We ran PET-MAD corrected by r²SCAN, by classical dynamics on Na4BaO3 (space group C2/m) (element: Na, temperature: 600, vacancies: 2) and found that its log10 of Na's tracer diffusion coefficient (or its upper limit) at 600 K with 2% of its sites empty, in dynamics under a potential corrected by DFT is -5.68 cm²/s, its log ionic conductivity of Na (or its upper limit) at 600 K with 2% of its sites empty is -0.21 log₁₀ of S/cm and its activation energy of Na's diffusion with 2% of its sites empty, in dynamics under a potential corrected by DFT is 0.25 eV.
When ThI2F2 (space group R-3m) is calculated with r²SCAN+rVV10, the net moment is 0.0 μB/atom.
When AcBeSi (space group I41md) is calculated with DFT-r2SCAN, the density is 6.51 g/cm³, the energy above competing phases is 64 meV/atom, the cohesive energy is 4.44 eV/atom and the states at Fermi level is 0.40 per eV per atom.
When a 20-µm-thick wurtzite BP drift layer doped at 7×10¹⁵ cm⁻³ is calculated with VASP (PBE), the breakdown voltage is 336 V, the peak field at breakdown is 0.972 MV/cm and the field at which electrons ionise 10⁴ times per cm is 1.13 MV/cm.
When CN|Ge3|NC at +1.5% strain with 20×10¹² electrons per cm² is calculated with VASP (PBE, rigid bands), the Stark shift of the gap is -24 meV.
We ran DFT-PBE on the ZrSiTe (010) surface (space group Cmcm) and found that its surface energy is 0.0 J/m2.
When Sr3BeO3Te (space group P63/mmc) is calculated with DFT-r2SCAN, the net moment is 0.0 μB/atom.
When NaLiMg2Cl6 (space group C2/m) (gap: HSE06, wavelength: 589, thickness: 500) is calculated with an independent-particle absorption spectrum (r²SCAN, shifted to HSE06's gap), the computed height of the onset of absorption above the band gap is 0.02 eV, the refractive index at 589 nm is 1.68 and the birefringence at 589 nm is 0.015.
When PbAs2O6 (space group P-31m) is calculated with DD-r²SCANH with spin-orbit coupling, the computed band gap is 4.7 eV.
When CH4 on Ca in MgO(001) is calculated with PBE-D3, the distance from the site is 3.02 Å.
We ran DFT-r2SCAN on Sc2AlF9 (space group P-3m1) and found that its net moment is 0.0 μB/atom.
When Na2AlH5 (space group C2/c) is calculated with DFT-r2SCAN, the volume is 11 Å³/atom.
We ran VASP (PBEsol with hybrid band edges) on GaSb:Be ([Be] = 10^19.5 cm⁻³, growth temperature 400 °C, anion share 0.4) and found that its log10 of the holes per cm³ is 19.50, its log10 of the compensating charge per cm³ is 14.32 and its supersaturation is 0.0953 eV.
When the NbSBr (001) surface (space group I-4m2) is calculated with the study of adsorption in HSE06+D4 (starting from r²SCAN's structures), the adsorption energy of CO by HSE06+D4 is -1.02 eV.
When CsRu2P2 (space group I4/mmm) is calculated with r²SCAN+rVV10, the density is 5.87 g/cm³, the cohesive energy is 4.98 eV/atom and the states at Fermi level is 0.47 per eV per atom.
We ran r²SCAN+rVV10 on the Ce4H(NH2)3N4 (001) surface (space group Cm) and found that its surface energy is 0.3 J/m2.